First-principles data

With rev-vdW-DF2, we obtain for Al(C2H5)2(EtCp) adsorbed on Al/Ir-terminated IrAl(110) a nearest-neighbour Al_ads–Ir_surf distance of 2.48 Å, a shortest Al_ads–Al_surf distance of 2.59 Å, a nearest-neighbour C_ads–Ir_surf distance of 2.20 Å, a nearest-neighbour C_ads–Al_surf distance of 2.30 Å, a longest Al-C bond length in the adsorbate of 2.41 Å and a longest C-C bond length in the adsorbate of 1.54 Å.